Simulation summary

SG4 run on In2Ga3NAs4 (space group No. 160) finished: E_f = -0.1 eV atom⁻¹
r2SCAN+D3(BJ) run on Sc2Hf2O7 (space group No. 227) finished: E_f = -3.6 eV atom⁻¹
SOGGA run on AuCu2Sn (space group No. 38) finished: E_f = -0.1 eV atom⁻¹
PET-OMat-S (machine-learned potential) run on CaNi2Si (space group P63/mmc) finished: E_f = -0.5 eV atom⁻¹
LDA run on LaRhH6 (space group No. 166) finished: E_f = -0.6 eV atom⁻¹
r2SCAN run on Fr2CuBr5 (space group P4/mmm) finished: E_f = -1.3 eV atom⁻¹
r2SCAN run on YAu4Ag2 (space group No. 139) finished: E_f = -0.4 eV atom⁻¹
r2SCAN run on Mg4Mn4Sn3Ge (space group No. 107) finished: E_f = -0.2 eV atom⁻¹
r2SCAN+rVV10 run on AlFBrI (space group No. 160) (remark: doubtful: it includes the strain energy of another functional's geometry) finished: E_f = -1.4 eV atom⁻¹
r2SCAN run on Ba2ZrPdO6 (space group Fm-3m) finished: E_f = -2.7 eV atom⁻¹
HSE06 run on Sb2B3P4As (space group No. 160) finished: E_f = 0.1 eV atom⁻¹
WC run on Ti2TaC2 (space group No. 15) (remark: doubtful: it includes the strain energy of another functional's geometry) finished: E_f = -0.8 eV atom⁻¹